Formula	Case	Method	Remark	Result
am-In2O3	In atom (bonded to 6 O at 2.09 to 2.54 Å) (the higher in coupling of 2 such), melt-quench model no. 5, without defects	HSE06 on r²SCAN geometries	such values missed their lab check, which had only other elements; a learned potential made the glass	indium-115 quadrupolar coupling C_Q 299 MHz
amorphous In-Ga-Zn oxide (In:Ga:Zn = 3:1:1)	In atom (with a share of the trapped electrons; neighbours O at 2.15, 2.17, 2.23, 2.32 and 2.33 Å; nearest metal Ga at 3.03 Å; 1.99 Å from the defect) at an O vacancy with one H 2.2 Å away (charge -1; as H on metal; the missing O was bonded to 4 In; the metals nearest to the vacant site are In at 1.8 Å, In at 2.0 Å, In at 2.4 Å, In at 2.6 Å and In at 3.7 Å)	DFT-r2SCAN	such values missed their lab check, which had only other elements; a learned potential made the glass; it may ionize in a larger cell; metals trap two of the electrons, and in HSE06 such forms are almost never as stable as charge +1	indium-115 quadrupolar coupling C_Q 64 MHz; asymmetry parameter η of the electric field gradient tensor 0.53
amorphous In-Ga oxide (In:Ga = 2:1)	In atom (bonded to 6 O; 3.86 Å from the defect) at interstitial H (charge -1; as a hydroxyl; nearest metals In at 2.5 Å, In at 2.6 Å, In at 2.7 Å, Ga at 2.8 Å and Ga at 3.1 Å)	HSE06 on r²SCAN geometries	such values missed their lab check, which had only other elements; a learned potential made the glass; metals trap two of the electrons, and in HSE06 such forms are almost never as stable as charge +1; includes a lasting rearrangement of the glass	indium-115 quadrupolar coupling C_Q 214 MHz
amorphous indium gallium zinc oxide with an atomic ratio of In:Ga:Zn = 2:1:3	In atom (bonded to 6 O; 3.37 Å from the defect) at interstitial H (charge -1; as H on metal; nearest metals Zn at 1.6 Å, In at 1.9 Å, Zn at 2.4 Å, Zn at 2.5 Å and Ga at 2.9 Å)	DFT-r2SCAN	such values missed their lab check, which had only other elements; a learned potential made the glass; usually not the lowest form at this charge; the sign means little, as η is near 1	indium-115 quadrupolar coupling C_Q 169 MHz; asymmetry parameter η of the electric field gradient tensor 0.90